SevenNet-l3i5 (machine-learned potential) gives InGa6N3As4 [R3m, No. 160] an elastic modulus C44 of 25.21 GPa, a Poisson's ratio (Voigt–Reuss–Hill average) of 0.335, a Vickers hardness predicted by an empirical model of 4.095 GPa, a longitudinal acoustic velocity (polycrystalline average) of 4.457 km/s, a polycrystalline shear wave velocity of 2.220 km/s and an elastic Debye temperature θD of 278.6 K.